DFT results

| Compound | Functional | Remark | Eth (thermochemical, 0 K) [eV] |
|---|---|---|---|
| process CuO(g) + e⁻ → Cu⁺(g) + O(g) + 2e⁻ | B2GP-PLYP-D3(BJ)//ωB97X-D3(BJ) | not checked against measurements | 10.51 |